First-principles data

1. A15 Mo3Ge: PBEsol with the coupling to phonons γ 6.75 mJ/(mol K²)
2. BaRh2C [P4/mmm]: PBEsol with the coupling to phonons γ 4.42 mJ/(mol K²)
3. CaAlSi [P63/mmc]: PBEsol with the coupling to phonons γ 4.46 mJ/(mol K²)
4. LiTi2S4 [C2/m]: PBEsol with the coupling to phonons γ 8.96 mJ/(mol K²)